When electron carriers in LaLuO₃ in No. 148 is calculated with HSE06+SOC, the Seebeck coefficient at 900 K (doping 1e+18 per cm³) is -631 μV/K, the Seebeck coefficient at 900 K (doping 1e+19 per cm³) is -435 μV/K, the Seebeck coefficient at 900 K (doping 1e+20 per cm³) is -253 μV/K and the Seebeck coefficient at 900 K (doping 1e+21 per cm³) is -133 μV/K.